{"formula": "rhodochrosite (MnCO₃)", "sg": "R3̄c", "xc": "HSE06 hybrid DFT", "magnetization M [μ_B/atom]": 0.00}
{"formula": "Cs₂Pb₂Te₃", "sg": "I2₁3", "xc": "r2SCAN+rVV10", "magnetization M [μ_B/atom]": 0.00}
{"formula": "Ga₈Al₈SbAs₈P₇", "sg": "P1", "xc": "r2SCANh", "magnetization M [μ_B/atom]": 0.00}
{"formula": "Ca₃NF₃", "sg": "Pm3̄m", "xc": "r2SCAN+rVV10", "magnetization M [μ_B/atom]": 0.00}
{"formula": "CaPbO₃", "sg": "P1̄", "xc": "r2SCAN meta-GGA", "magnetization M [μ_B/atom]": 0.00}
{"formula": "K₂MgZnF₆", "sg": "P4/mmm", "xc": "r2SCAN meta-GGA", "magnetization M [μ_B/atom]": 0.00}
{"formula": "BaSc₂Si₃O₁₀", "sg": "P2₁/m", "xc": "r2SCAN meta-GGA", "magnetization M [μ_B/atom]": 0.00}
{"formula": "Cu₂FeSn₃S₈", "sg": "R3̄m", "xc": "r2SCAN+rVV10", "magnetization M [μ_B/atom]": 0.00}
{"formula": "Mg₆In₂N", "sg": "P4/mmm", "xc": "r2SCAN meta-GGA", "magnetization M [μ_B/atom]": 0.00}
{"formula": "SrCuBi", "sg": "P6₃/mmc", "xc": "DFT (PBEsol)", "magnetization M [μ_B/atom]": 0.00}
{"formula": "Li₂BaAu", "sg": "R3m", "xc": "r2SCAN+rVV10", "magnetization M [μ_B/atom]": 0.00}
{"formula": "Ca2GaPbN", "sg": "P21/m", "xc": "r2SCANh", "magnetization M [μ_B/atom]": 0.00}
{"formula": "α-Mg₂V₂O₇", "sg": "P2₁/c", "xc": "r2SCAN meta-GGA", "magnetization M [μ_B/atom]": 0.00}
{"formula": "CoOs", "sg": "Pmma", "xc": "r2SCAN meta-GGA", "magnetization M [μ_B/atom]": 0.00}
{"formula": "K₂Pb₃I₈", "sg": "C2/m", "xc": "r2SCAN+rVV10", "magnetization M [μ_B/atom]": 0.00}
{"formula": "ordered TiGe₁.₅Si₀.₅", "sg": "Pmma", "xc": "r2SCAN meta-GGA", "magnetization M [μ_B/atom]": 0.00}
{"formula": "ordered HgSe₀.₂S₀.₈", "sg": "P3m1", "xc": "r2SCAN+rVV10", "magnetization M [μ_B/atom]": 0.00}
{"formula": "Sr₃(BO₃)₂", "sg": "R3̄c", "xc": "r2SCAN meta-GGA", "magnetization M [μ_B/atom]": 0.00}
{"formula": "YIn₂Te₄", "sg": "R3̄m", "xc": "r2SCAN+rVV10", "magnetization M [μ_B/atom]": 0.00}
{"formula": "TiIrGe", "sg": "Ima2", "xc": "r2SCAN meta-GGA", "remark": "the magnetic order is undecided", "magnetization M [μ_B/atom]": 0.17}
{"formula": "Ag₂SiF₆", "sg": "C2/m", "xc": "r2SCAN+rVV10", "magnetization M [μ_B/atom]": 0.00}
{"formula": "Ba₂MgCl₆", "sg": "P2₁/c", "xc": "r2SCAN+rVV10", "magnetization M [μ_B/atom]": 0.00}
{"formula": "MgHfO₃", "sg": "R3c", "xc": "r2SCAN meta-GGA", "magnetization M [μ_B/atom]": 0.00}
{"formula": "Np₂Ni₃Si", "sg": "P6₃/mmc", "xc": "r2SCAN meta-GGA", "magnetization M [μ_B/atom]": 0.00}
{"formula": "Ru2Si3", "sg": "Pbcn", "xc": "r2SCAN meta-GGA", "magnetization M [μ_B/atom]": 0.00}
{"formula": "IrSn₂", "sg": "Fm3̄m", "xc": "r2SCAN meta-GGA", "magnetization M [μ_B/atom]": 0.00}
{"formula": "Sc₃CoGa₃", "sg": "C2/m", "xc": "r2SCAN meta-GGA", "magnetization M [μ_B/atom]": 0.00}
{"formula": "Zn₈Ti₇SnN₁₆", "sg": "P1", "xc": "r2SCANh", "magnetization M [μ_B/atom]": 0.00}
{"formula": "CsHg(NO₃)Br₂", "sg": "P6₃/mmc", "xc": "r2SCAN+rVV10", "magnetization M [μ_B/atom]": 0.00}
{"formula": "ZrTiIr", "sg": "P4/nmm", "xc": "r2SCAN meta-GGA", "magnetization M [μ_B/atom]": 0.00}
{"formula": "MnZr₂₇Te₂₆", "sg": "P6̄m2", "xc": "r2SCAN meta-GGA", "magnetization M [μ_B/atom]": 0.00}
{"formula": "Sr₆Ca₂Co₅Fe₃O₂₄", "sg": "P2", "xc": "r2SCAN meta-GGA", "magnetization M [μ_B/atom]": 0.62}